Formula & Symmetry & Theory & Remark & Energy of mixing from Al2SnI6 and Al2SnBr6 in the R3 structure [meV/atom] \\
\hline
Al$_2$SnIBr$_5$ & P1, no. 1 & Hartree-Fock & doubtful: it includes the strain energy of another functional's geometry & -4.318 \\